First-principles data

When Ni7In2Si8O26 (P-1) is calculated with r²SCAN+U (remark: the magnetic order is undecided), the largest atomic moment is 1.72 μB and the magnetisation is 0.37 T.
We ran DFT (r2SCAN) on Fe2Co5Ir (I4/mmm) and found that its largest atomic moment is 3.07 μB, its magnetisation is 2.04 T, its size of the spin polarisation at Fermi level is 57 % and its lead of parallel spins over the best other order is 167 meV per magnetic atom.
When triclinic Ca4Gd3At17 (P1, No. 1) is calculated with DFT (r2SCAN) (remark: the magnetic order is undecided), the largest atomic moment is 7.03 μB, the magnetisation is 0.20 T and the lead of parallel spins over the best other order is 0.0 meV per magnetic atom.
We ran DFT (r2SCAN) on orthorhombic Li4CuZnO4 (Pmm2, No. 25) (remark: the magnetic order is undecided) and found that its largest atomic moment is 0.62 μB, its magnetisation is 0.12 T and its lead of parallel spins over the best other order is 1 meV per magnetic atom.
When orthorhombic Fe3Se4 (triiron tetraselenide) (Pmm2, No. 25) is calculated with DFT (r2SCAN), the largest atomic moment is 3.27 μB, the magnetisation is 0.00 T and the lead of parallel spins over the best other order is -372 meV per magnetic atom. Experimentally, Fe3Se4 (monoclinic, NiAs type with ordered vacancies, C2/m) has a saturation magnetisation of 0.101 T (single crystal, 90 K, torque). Experimentally, Fe3Se4 (monoclinic, pseudo NiAs type, C2/m) has an ordered moment of 2.27 μB (powder, for Fe, 4.2 K, Fe(2) site, 4(i), neutron diffraction).
We ran r²SCAN+U on tetragonal LiCoSbO4 (P4_122, No. 91) and found that its largest atomic moment is 2.50 μB, its magnetisation is 0.00 T and its lead of parallel spins over the best other order is -6 meV per magnetic atom.
When hexagonal MnS (manganese sulfide) (P6_3/mmc, No. 194) is calculated with DFT (r2SCAN), the largest atomic moment is 4.24 μB, the magnetisation is 0.00 T and the lead of parallel spins over the best other order is -221 meV per magnetic atom. In the lab, MnS (α, Fm-3m) shows an ordered moment of 5 μB (for Mn, low temperature, neutron diffraction).
When hexagonal Ti6OsAs2 (P-62m, No. 189) is calculated with DFT (r2SCAN), the largest atomic moment is 0.28 μB, the magnetisation is 0.14 T, the size of the spin polarisation at Fermi level is 20 % and the lead of parallel spins over the best other order is 0.6 meV per magnetic atom.
We ran DFT (r2SCAN) on cubic KGdPd6O8 (Pm-3, No. 200) (remark: the magnetic order is undecided) and found that its largest atomic moment is 6.88 μB, its magnetisation is 0.41 T, its size of the spin polarisation at Fermi level is 1 % and its lead of parallel spins over the best other order is 0.0 meV per magnetic atom.
When SrMoF6 (Fm-3m) is calculated with DFT (r2SCAN), the largest atomic moment is 1.08 μB, the magnetisation is 0.00 T and the lead of parallel spins over the best other order is -1 meV per magnetic atom.
We ran r²SCAN+U on MnSiO3 (P21/c) and found that its largest atomic moment is 4.23 μB, its magnetisation is 0.00 T and its lead of parallel spins over the best other order is -15 meV per magnetic atom.
We ran r²SCAN+U on trigonal NaGaV2Cl6 (P312, No. 149) and found that its largest atomic moment is 2.51 μB, its magnetisation is 0.00 T and its lead of parallel spins over the best other order is -5 meV per magnetic atom.